Calculated properties

1. gas-phase reaction Al(N(CH3)2)2(MeCp) → Al(N(CH3)2)(CH3N)(MeCp) + CH3: ωB97M-V//PBE0-D3(BJ) (remark: not checked against measurements) reaction enthalpy at 298 K 345.9 kJ/mol
2. o-HfO$_2$ (Pca2$_1$, orthorhombic), hydrogen at an interstitial site, charge 0, spin 1/2, about C1 symmetry, nucleus: Hf with 7 O at 2.05 to 2.22 Å, 4.6 Å from the atom with the most spin: r²SCAN on HSE06 geometries (remark: hardly checked against measurements for such a metal; this charge is never the stable one; the electron may be partly the host's own; the orbital term is left out, and may be large; the isotropic part lacks core polarization) isotropic component of the ¹⁷⁷Hf hyperfine tensor 27.6 MHz, axial hyperfine constant b of hafnium-177 with A∥ = a + 2b 0.90 MHz
3. 4H-SiC (P6$_3$mc, hexagonal), substitutional cobalt on the silicon site, polytype 4H, Si h-site, defect charge -2, spin 2S = 3, no carrier-phonon scattering, N$_{def}$ = 1×10²⁰ cm⁻³, orientational average: r²SCAN + T-matrix and Boltzmann transport (remark: this method missed its lab check on dopants that give free carriers; leaves out scattering by the defect's spin or reorientation) κ$_L$ (300 K, defect mass perturbation only) 270 W m-1 K-1
4. H$_3$PO$_4$ + Ge(OH)$_3$(NH$_2$) reaction leading to NH$_3$ + P(O)(OH)$_2$(OGe(OH)$_3$) in an aqueous medium, undissociated species, c = 1 mol/L, pure H2O as implicit solvent only: ωB97M-V/C-PCM//B3LYP-D4 (remark: checked against only a few measurements) Δ$_r$G(25 °C) -18.8 kJ/mol
5. 4L-MoS$_2$ in the AbA-BcB-AbA-BcB configuration, sites labeled bottom to top, uppercase for anions, carriers induced equally by top and bottom gates, Fermi-Dirac occupations at 300 K, frozen geometry, potential in the vacuum above minus that below, each extrapolated to midway between the highest and lowest atoms: DFT (LDA) (remark: the same calculation in r2SCAN+rVV10 missed its lab check) electrostatic potential step at n$_e$ = 3×10¹³ cm⁻² -60.8 mV
6. the gas-phase dissociative ionization e⁻ + InF(OH)2 → In(OH)2⁺ + F + 2 e⁻: B2GP-PLYP-D3(BJ)//ωB97X-D3(BJ) (remark: not checked against measurements) reaction threshold energy from thermochemistry at 0 K 12.25 eV
7. CoSi(100) surface reaction SiCl$_3$N(C(CH$_3$)(NCH(CH$_3$)$_2$))(CH(CH$_3$)$_2$) → SiCl$_2$N(C(CH$_3$)(NCH(CH$_3$)$_2$))(CH(CH$_3$)$_2$) + Cl (Co/Si termination, all species adsorbed): r²SCAN+rVV10//rev-vdW-DF2 (remark: the same calculation in rev-vdW-DF2 missed its lab check; a lower, chelated state may have been missed; the slab's lower magnetic state isn't used) E$_{TS}$ − E$_{IS}$, with the adsorbed reactant as initial state 0.59 eV
8. gas-phase reaction CdEt2 → CdHEt + C2H4: ωB97M(2)//PBE0-D3(BJ) (remark: not checked against measurements) enthalpy of activation, ΔH‡, at T = 298 K for one step 211.9 kJ/mol
9. cubic OsSi (Pm-3m, cubic), randomly distributed Si vacancies, c = 6.1/100 per lattice site, or 12% relative to Si sites only: LDA on PBEsol geometries DOS at E$_F$ 0.47 states/(eV atom)
10. a-SiO$_2$ (4.1 OH/nm²), reaction Ru(PhEt)(Et-chd) → Ru(PhEt)* + Et-chd (Ru(PhEt)(Et-chd) = (1-ethyl-1,4-cyclohexadiene)(ethylbenzene)ruthenium) at a full inhibitor layer of acetic acid (bound by AcOH + OH* → C2H3O2* + H2O; 3.4 per nm²), less one molecule per cell,, A = 1.45 nm², P = 10 Pa: transition-state theory on HSE06-D3(BJ)//r²SCAN+rVV10 (remark: not checked against measurements; from a constrained structure, not a true saddle; one patch of a glass that a learned potential made; the constraint may raise the top; the slab has a lower form; the true top may be higher; with estimated vibrations) log10 of the reaction probability per surface collision at 250 °C -24.0
11. amorphous In-Ga-Zn oxide (In:Ga:Zn = 2:1:2), Zn atom (bonded to 4 O; 3.10 Å from the defect) at an O vacancy (charge +2; the missing O was bonded to 2 In and 1 Zn; nearest metals In at 2.3 Å, In at 2.4 Å, Zn at 2.8 Å, In at 2.8 Å and In at 3.1 Å): DFT-r2SCAN (remark: not checked against measurements; a learned potential made the glass; without the cell's charged background, about 0.2 eV higher per unit of positive charge; with the core hole its sign may differ) Zn 1s BE shift (initial state only) vs. mean Zn BE of the defect-free film 0.13 eV, initial-state Zn 1s core-level binding energy shift relative to the same atom in the defect-free structure 0.15 eV
12. polar orthorhombic (Pca21) ZrO$_2$ with Gd on 6.25% of the cation sites and compensating vacancies on 1.56% of the O sites, ε = +2% (biaxial), (001) film, Zr$_{30}$Gd$_2$O$_{63}$ SQS supercell, uniform P reversal along the tetragonal-mediated path: r²SCAN+rVV10 (remark: the tetragonal structure is no minimum here, so the path may pass by others; 4f levels left out) volume per cation site at the transition state 35.40 Å^3, computed bandgap (at the transition state) 4.15 eV
13. amorphous In-Ga-Zn oxide (In:Ga:Zn = 2:1:1), O atom (neighbours Ga at 1.83 Å (which has 4 O), Zn at 2.01 Å (4 O), In at 2.16 Å (6 O), In at 2.51 Å (6 O); 3.5 Å from the defect) at an O vacancy holding one H (charge -1; as H on metal; the missing O was bonded to 3 In and 1 Zn; nearest metals In at 2.0 Å, In at 2.1 Å, Zn at 2.3 Å, In at 2.5 Å and Zn at 3.3 Å): HSE06 ΔSCF on r²SCAN geometries (remark: not checked against measurements; a learned potential made the glass; it may ionize in a larger cell; metals trap two of the electrons, and in HSE06 such forms are almost never as stable as charge +1; includes a lasting rearrangement of the glass; without the cell's charged background, about 0.2 eV higher per unit of positive charge) ΔE$_B$(O 1s) with respect to the pristine-film O average 0.35 eV
14. amorphous gallium zinc oxide with an atomic Ga:Zn ratio of 2:1, H atom (of a hydroxyl; nearest O at 1.048 and 1.45 Å; its O has Ga at 1.89 Å (which has 4 O), Ga at 1.89 Å (4 O)) at interstitial H (charge +1; as a hydroxyl; nearest metals Ga at 2.2 Å, Ga at 2.3 Å, Ga at 2.6 Å, Ga at 2.8 Å and Ga at 3.4 Å): HSE06 on r²SCAN geometries (remark: such values missed their lab check, which had only other elements; a learned potential made the glass) ²H quadrupole coupling constant C_Q 0.107 MHz, asymmetry parameter η of the electric field gradient tensor 0.26
15. oxidative addition reaction CuCl + H$_2$O → CuH(OH)Cl in the gas phase: PW6B95-D3(BJ)//ωB97X-D3(BJ) (remark: the same calculation in ωB97M-V missed its lab check on activation energies) ΔH‡(298 K) relative to separated reactants on the triplet surface 277.4 kJ/mol
16. Ge-Si bond oxidation in SiGe (modeled as a GeHF$_2$-SiH$_3$ cluster) by peracetic acid (PAA) in aqueous solution, with 3 extra water molecules treated explicitly, 1 mol L⁻¹ etchant, oxidation via a multistep mechanism: r²SCAN-D4/SMD//B3LYP-D4 (remark: this method missed its lab check) relative Gibbs energy of the pre-reactive complex (25 °C, separated reactants as zero) 19.5 kJ/mol, Gibbs free energy of the intermediate (bond intact) relative to the separated reactants at 25 °C 57.7 kJ/mol, Gibbs energy of the second transition state relative to the separated reactants (2 Ge-O bonds form, Ge-Si breaks, O-O breaks and 2 H transfers, 25 °C) 59.2 kJ/mol, free energy of the product complex with respect to the isolated reactants at 25 °C -434.2 kJ/mol